Computed values

Task: estimate the PBEsol result for a neutral Sn-site vacancy (V_Sn) in monoclinic SnGe2N4 (space group P21/m) (28-atom cell, from the pure elements).
Answer: formation energy 8.04 eV

Task: estimate the PBE+D3(BJ) result for a neutral Te-on-S antisite in Zn4Te2SeS (space group P-42m) (32-atom cell, from the pure elements) (remark: doubtful: it includes the strain energy of another functional's geometry).
Answer: formation energy 1.01 eV

Q: What does PBEsol give for a neutral N-site vacancy (V_N) (next to 3 In and 3 Sc) in rhombohedral YSc2In2N5 (space group R3m) (30-atom cell, from the pure elements) (remark: doubtful: it includes the strain energy of another functional's geometry)?
A: The formation energy is 2.04 eV.

Task: estimate the rev-vdW-DF2 result for a neutral H interstitial in ScZn12 (space group C2/m) (26-atom cell, Zn-rich) (remark: doubtful: it includes the strain energy of another functional's geometry).
Answer: formation energy 0.76 eV

Q: What does PET-OMAD-S (machine-learned potential) give for a neutral Ti-on-Pd antisite (next to 2 Pd, 8 Si and 4 W) in TiWPd2Si4 (space group P4/mmm) (32-atom cell, from the pure elements)?
A: The formation energy is 0.57 eV.

Task: estimate the PW91 result for a neutral Ge-site vacancy (V_Ge) (site 1 of 2) in monoclinic Ge2SiN4 (space group Cc) (28-atom cell, from the pure elements) (remark: doubtful: it includes the strain energy of another functional's geometry).
Answer: formation energy 7.05 eV

Q: What does WC give for the neutral vacancy (V_Ag) in Ag (27-atom cell, from the pure elements) (remark: doubtful: it includes the strain energy of another functional's geometry)?
A: The formation energy is 1.34 eV.
In the lab, Ag (fcc, Fm-3m) shows a vacancy formation energy of 1.11 eV.

Q: What does PBEsol give for a neutral Mo-site vacancy (V_Mo) (site 1 of 2) in δ-MoN (space group P63mc) (32-atom cell, N-rich)?
A: The formation energy is 0.21 eV.

Q: What does PBE give for neutral B on the Co site (B_Co) (14-fold site) in τ-boride Ti3Co20B6 (29-atom cell, from the pure elements)?
A: The formation energy is 1.04 eV.

Q: What does MACE-MPA-0+D3(BJ) (machine-learned potential) give for a neutral Se-on-Sb antisite in SbInSe2Te (space group R3m) (35-atom cell, from the pure elements)?
A: The formation energy is 1.13 eV.

Q: What does LDA give for neutral Sn on the Nb site (Sn_Nb) in A15 Nb3Sn (32-atom cell, Sn-rich) (remark: doubtful: it includes the strain energy of another functional's geometry)?
A: The formation energy is -0.25 eV.

Q: What does PBEsol give for a neutral Zr-site vacancy (V_Zr) in C14 Laves phase ZrRu2 (36-atom cell, Ru-rich)?
A: The formation energy is 2.89 eV.

Task: estimate the PBE result for a neutral Si-site vacancy (V_Si) (site 2 of 5) in monoclinic GeSi4 (space group Cm) (30-atom cell, Si-rich) (remark: doubtful: it includes the strain energy of another functional's geometry).
Answer: formation energy 3.34 eV

Task: estimate the r2SCAN result for a neutral As-site vacancy (V_As) (next to 3 Ga and 1 In) in monoclinic In4Ga2P3As3 (space group Cm) (36-atom cell, from the pure elements) (remark: doubtful).
Answer: formation energy 3.06 eV

Task: estimate the LDA result for a neutral S-site vacancy (V_S) (site 5 of 6) in monoclinic W5S6Se4 (space group Cm) (30-atom cell, from the pure elements) (remark: doubtful: it includes the strain energy of another functional's geometry).
Answer: formation energy 3.90 eV

Q: What does RPBE give for a neutral P-site vacancy (V_P) (4-fold site) in monoclinic CuP2 (space group P21/c) (24-atom cell, P-rich) (remark: doubtful: it includes the strain energy of another functional's geometry)?
A: The formation energy is 1.87 eV.

Q: What does MACE-MPA-0 (machine-learned potential) give for a neutral Li interstitial in Ga2AlN3 (space group P63mc) (48-atom cell, from the pure elements)?
A: The formation energy is 0.72 eV.

Q: What does PW91 give for a neutral Zn-site vacancy (V_Zn) in a sheet of ZnIn2S4 (28-atom cell, from the pure elements) (remark: doubtful)?
A: The formation energy is 3.60 eV.

Q: What does vdW-DF-cx give for a neutral Si self-interstitial (Si_i) in trigonal SiC (space group P3m1) (40-atom cell, Si-rich) (remark: doubtful: it includes the strain energy of another functional's geometry)?
A: The formation energy is 9.92 eV.

Task: estimate the PET-OMat-S (machine-learned potential) result for a neutral N-site vacancy (V_N) (site 1 of 2) in beta-Si3N4 (space group P63/m) (28-atom cell, Si-rich).
Answer: formation energy 2.90 eV

Task: estimate the PBEsol result for a neutral Ti vacancy in TiTa3Al2C2 (space group P3m1) (32-atom cell, from the pure elements) (remark: doubtful).
Answer: formation energy 5.04 eV

Task: estimate the PBEsol result for a neutral N-site vacancy (V_N) (site 5 of 8) in monoclinic Ge5SnN8 (space group Pm) (28-atom cell, from the pure elements) (remark: doubtful: it includes the strain energy of another functional's geometry).
Answer: formation energy 0.92 eV

Q: What does PET-OMat-S (machine-learned potential) give for a neutral Al-site vacancy (V_Al) (next to 3 As and 1 P) in orthorhombic Al2PAs (space group Pmn21) (32-atom cell, from the pure elements)?
A: The formation energy is 4.39 eV.

Q: What does PBE give for a neutral O interstitial in HfTe2 (space group P-3m1) (27-atom cell, Hf-rich) (remark: doubtful: it includes the strain energy of another functional's geometry)?
A: The formation energy is -2.06 eV.